DFT results

compound & space group & system & functional & remark & result & observed \\
\hline
InGa$_5$P$_3$As$_3$ & P31m, no. 157 & (10-10) surface, 6.0 Å film & PW91 & - & electron affinity χ 4.53 eV & - \\
Pd$_2$Pt$_2$Br$_7$Cl & - & nanosheet & r2SCAN+D3(BJ)-ATM+SOC & doubtful: it includes the strain energy of another functional's geometry & E$_{mix}$ (reference: PdPtCl$_4$ and PdPtBr$_4$ sheets of the same type) 2.039 meV per atom & - \\
alpha-quartz SiO2 & P3121 & N substituting for O, 1 in 18 & PBE0@PBE & - & calculated largest gap near E$_F$ 3.666 eV; calculated HOMO-LUMO energy gap ΔE$_{HL}$ 3.650 eV; total spin magnetic moment of the cell 1 μB; largest local spin magnetic moment μ$_{spin}$ 0.284 μB & undoped SiO2 (quartz, P3121): band gap 9.0 eV (approximate) \\
HfNbO4 & I4_1/amd, tetragonal & - & DFT-r2SCAN & doubtful & density of states within about 0.4 eV of the Fermi energy 0.624 states/eV per atom & - \\